Computed values

a shorted capacitor of polar (Pca21) Hf0.5Zr0.5O2 (001) between Ti-ended TiN(111) electrodes, 8 cation planes thick, ordered alloy, rock-salt TiN strained to fit the film, abrupt single-domain model, polarization counted from cubic fluorite, with Ru in place of the metal of the electrode's first plane at its top interface | TASK on r²SCAN+rVV10 geometries (remark: not checked against measurements) | Δ[(φn,top + φn,bottom)/2] between polarization states (up − down): 1.18 eV